First-principles data

Hf3Ge3N8 (R-3m) by PBEsol+SOC (remark: doubtful: it includes the strain energy of another functional's geometry) => excess enthalpy over a mechanical mixture of Fd-3m Ge3N4 and Fd-3m Hf3N4 165.5 meV/atom
monoclinic Nb3VO10 (Pm) by r²SCAN+D3(BJ) => E_f -2.70 eV/atom
monoclinic Sr2InBiO6 (C2/m) by PBEsol (remark: without LO-TO splitting) => ω_max(Γ) 643 cm^-1
β-V2H (C2/m) by r²SCAN => E_f -0.18 eV/atom